Task: estimate the HSE06 hybrid DFT result for orthorhombic Sn$_2$Si$_4$GeC in Cmm2 (remark: doubtful: it includes the strain energy of another functional's geometry).
Answer: energy of mixing from Sn2Si5C and Sn2Ge5C in the Cmm2 structure -8.354 meV/atom